First-principles data

* HgAsP (P-1): r2SCAN+rVV10 formation energy 0.10 eV per atom
* Sc5Ni2Pd (I4/mcm): r2SCAN meta-GGA formation energy -0.47 eV per atom
* Cu3Ag (Pmmm, no. 47): r2SCAN meta-GGA formation energy 0.09 eV per atom
* LiTlNiF6 (P42nm, no. 102): r2SCAN+U formation energy -2.37 eV per atom
* (NH4)2Zn5(HPO3)6·4H2O (P-1, no. 2): r2SCAN+rVV10 formation energy -1.40 eV per atom
* PtAuGe3 (C2/m, no. 12): r2SCAN meta-GGA formation energy -0.14 eV per atom
* TlAgS3 (Pnma, no. 62): r2SCAN+rVV10 formation energy -0.12 eV per atom
* BaAlAs2 (Immm): r2SCAN+rVV10 formation energy -0.92 eV per atom
* CuZn2SnSe4 (I-42m): r2SCAN+rVV10 formation energy -0.50 eV per atom
* La4PdCu3 (Pmm2): r2SCAN meta-GGA formation energy -0.32 eV per atom
* GdDySe2I2 (Pmm2, no. 25): r2SCAN+rVV10 formation energy -1.93 eV per atom
* ScFeC2 (Amm2): r2SCAN meta-GGA formation energy -0.26 eV per atom
* ordered SiSe1.5S0.5 (Cm, no. 8): r2SCAN+rVV10 formation energy -0.55 eV per atom
* Zr3PdCu2 (P4/mmm, no. 123): r2SCAN meta-GGA formation energy -0.27 eV per atom
* Sr2Ag4In3 (Cmce, no. 64): r2SCAN meta-GGA formation energy -0.31 eV per atom
* Ba4YIr3O12 (C2/m): r2SCAN meta-GGA formation energy -2.24 eV per atom
* AcAgOS (P4/nmm): r2SCAN meta-GGA formation energy -2.22 eV per atom
* Zr4AlSi (P4/mcc): r2SCAN meta-GGA formation energy -0.59 eV per atom
* Sr2TiF7 (P21/c, no. 14): r2SCAN+U formation energy -4.05 eV per atom
* thorium digermanide (Cmcm, no. 63): r2SCAN meta-GGA formation energy -0.65 eV per atom
* Hf2Ru5AlB2 (P4/mbm, no. 127): r2SCAN meta-GGA formation energy -0.75 eV per atom
* La3IrAl3Si2 (P-62m, no. 189): r2SCAN meta-GGA formation energy -0.79 eV per atom
* Rb2K3IrO6 (C2/m, no. 12): r2SCAN meta-GGA formation energy -1.31 eV per atom
* Sr2NiPtN (P4/mmm, no. 123): r2SCAN meta-GGA formation energy -0.69 eV per atom
* CsTl(SO4)2 (R-3): r2SCAN meta-GGA formation energy -1.52 eV per atom
* MgPdSi2 (P21/m, no. 11): r2SCAN meta-GGA formation energy -0.31 eV per atom
* IrSiS (P21, no. 4): r2SCAN meta-GGA formation energy -0.68 eV per atom
* HfNiZnAl (F-43m, no. 216): r2SCAN meta-GGA formation energy -0.43 eV per atom
* MgInIO6 (P-31c, no. 163): r2SCAN meta-GGA formation energy -1.32 eV per atom
* La4Pd12In (Im-3m): r2SCAN meta-GGA formation energy -0.83 eV per atom
* BaSi6ON8 (Imm2, no. 44): r2SCAN meta-GGA formation energy -1.54 eV per atom
* ZrTiGe (P4/nmm, no. 129): r2SCAN meta-GGA formation energy -0.83 eV per atom